First-principles data

We ran DD-RSH-CAM on substitutional Cu on the Al site (Cu_Al) in AlSb in F4̄3m (remark: this method missed its lab check) and found that its highest stable charge state is 0.00 e and its minimum stable charge q_min is -2 e. We ran DD-RSH-CAM on substitutional K on the Cd site (K_Cd) in greenockite (CdS) (remark: a further charge may be stable; this method missed its lab check) and found that its highest stable charge state is 2 e and its minimum stable charge q_min is -1 e. When P on O's site in monoclinic HfO2 in P21/c (on the 4e site with 3 Hf + 1 O neighbours at a mean 2.19 Å) is calculated with HSE06 hybrid DFT (remark: not checked against measurements), the highest stable charge state is 7 e. We ran r2SCAN with HSE06 band edges on Ru on In's site in InAlP2 in P-4m2 and found that its highest stable charge state is 1 e.